According to r2SCAN meta-GGA, Hf at the Σ19 (116)[1-10] symmetric tilt grain boundary in bcc Mo (one solute atom per 0.61 nm²) (remark: not checked against measurements) has a solute energy at the fracture surface, left in place after cleavage, relative to substitutional solution in bulk Mo (negative = segregates) of -0.45 eV.